Within r2SCAN, a (0001)-oriented surface of Hf24In7Ga8B24 (space group P-62m) (remark: on (0001), next to In) is found to have an energy barrier for H2O dissociation from the molecularly adsorbed state (r²SCAN) of 1.23 eV, an energy barrier for dissociating gaseous H2O on the surface (r²SCAN) of 1.03 eV, a r2SCAN final-state (FS) energy of H2O split into neighbouring adsorbates of 0.36 eV and a r²SCAN transition state energy for dissociative chemisorption of H2O of 1.03 eV.
A (100)-oriented surface of ordered Mg0.2Cd0.2Zn0.6O (space group Pna2_1) was studied in r2SCAN (remark: on (100), O next to Zn, H to O), where its energy barrier for H2O dissociation from the molecularly adsorbed state (r²SCAN) equals 0.03 eV, its r²SCAN transition state energy for dissociative chemisorption of H2O equals -1.08 eV and its r2SCAN final-state (FS) energy of H2O split into neighbouring adsorbates equals -1.22 eV.